Computed values

[r²SCAN] CuGa2Al6 (Immm): bulk modulus = 82 GPa
[r²SCAN] Ca-Ag-Ga compound Ca2Ag5Ga2 (P4/mmm, tetragonal): bulk modulus = 64 GPa
[r²SCAN] MgBeS2 (magnesium beryllium sulfide) (Cm, monoclinic): bulk modulus = 75 GPa
[r²SCAN] PdNb4S8 (palladium niobium sulfide) (P63/mmc, hexagonal): bulk modulus = 81 GPa